α-quartz SiO2(0001) with 9.7 × 10¹⁴ F atoms/cm², etch step (*O)2SiF2 + COF2(g) → (*O)SiF3 + *OCOF (COF2 breaking the Si-O back bond), 1.44 nm² surface cell by HSE06-D3(BJ)//r2SCAN+rVV10 (remark: not checked against measurements) -> adsorption energy before reaction (negative if bound) -0.21 eV, reaction energy (from the separated reactants to the product) 0.73 eV, reaction energy (from the separated reactants to the product, at the best site found) 0.61 eV
stepped (0001) surface of 4H-SiC (bilayer step height), all other surface sites capped by H, reaction PH3(g) → PH2* + H* (dissociative adsorption; PH2 goes to the Si atom and H to the C atom) at an atom of a step's edge and a top atom bonded to it (bare C and bare Si), 2.62 nm² surface cell by HSE06-D3(BJ)//r2SCAN+rVV10 (remark: not checked against measurements) -> adsorption energy before reaction (negative if bound) -1.23 eV, reaction energy (from the separated reactants to the product) -3.35 eV
surface site with coordination number 5 on α-AlF3(01-12), ligand transfer F* + AlCl(CH3)2 → CH3* + AlFCl(CH3), which hands CH3 to a top Al atom (originally bonded to 5 F), 1.92 nm² surface cell by HSE06-D3(BJ)//r2SCAN+rVV10 (remark: not checked against measurements) -> adsorption energy before reaction (negative if bound) -2.12 eV, reaction energy (from the separated reactants to the separated products) 0.89 eV, reaction energy (from the separated reactants to the adsorbed products, before desorption) -1.80 eV, desorption energy of the gaseous product 2.69 eV
fluorinated β-Ga2O3(010), with 11.6 F per nm², ligand transfer F* + GeCl4 → Cl* + GeFCl3, which hands Cl to a top Ga atom (originally bonded to 3 F and 2 O), 1.37 nm² cell by RPBE//r2SCAN+rVV10 (remark: not checked against measurements; the surface is metastable, as it has a lower form) -> adsorption energy before reaction (negative if bound) 0.56 eV, reaction energy (from the separated reactants to the adsorbed products, before desorption) 0.62 eV